Calculated properties

In5NiPd4 (space group #123), (101) slab, 12.6 Å thick film by r2SCAN → surface energy per unit area 1.3 J/m^2
LuO2 (space group #12), Ti replacing Lu, sublattice concentration 1/8 by PBEsol → substitution energy 2.2 eV
Cs2TlVSe4 (space group I-42m) by r2SCAN+SOC (remark: doubtful: it includes the strain energy of another functional's geometry) → E_form -1.1 eV/atom
RuCuAl4 (space group P4/nbm) by PBEsol → density of states within about 0.4 eV of the Fermi energy 0.428 states/eV per atom
Al3Ca4Si (space group #25), neutral interstitial H, 32-atom cell, μ_i = μ_i(pure element) by SevenNet-0 (machine-learned potential) → defect formation enthalpy ΔH_f -0.9 eV
GaRhFeZr (space group #216) by OFR2 (remark: doubtful: it includes the strain energy of another functional's geometry) → E_form -0.6 eV/atom
SiC (space group #156), W replacing Si (site 1 of 5), sublattice concentration 1/20 by mBJ → M_tot per cell 2 Bohr magnetons, largest on-site spin moment 1.397 Bohr magnetons
InY3O6 (space group #148), Zn replacing In (site 2 of 2), sublattice concentration 1/4 by PBEsol → M_tot per cell 1 Bohr magnetons, largest on-site spin moment 0.105 Bohr magnetons
Au6ZrMg (space group #12), Hf replacing Zr, sublattice concentration 1/4 by PBEsol → density of states within about 0.4 eV of the Fermi energy 0.350 states/eV per atom
TiPd2Au4 (space group C2/m), Mo substituting for Ti, 1 in 4 by PBEsol → substitution energy 2.3 eV
VW3Se8 (space group #187), Sb replacing Se (site 3 of 4), sublattice concentration 1/24 by HSE06+D3(BJ) → M_tot per cell 3.266 Bohr magnetons, largest on-site spin moment 1.302 Bohr magnetons
UCu2Ge2 (space group I4/mmm) by PBEsol → magnetic moment 0.5 μB/atom; vs experimental value: saturation moment per atom 0.176 μB